{"compound": "magnesium cadmium telluride (Mg3CdTe4)", "space_group": "P-43m, no. 215", "system": "Si_Te center, ordered phase of the alloy", "method": "r²SCAN+rVV10", "dNN(Si–Te) at q = +4 [angstrom]": 2.69, "Δr(Si) from the lattice site, q = +4 [angstrom]": 2.39, "dNN(Si–Cd) at q = +2 [angstrom]": 2.47, "Δr(Si) from the lattice site, q = +2 [angstrom]": 2.33}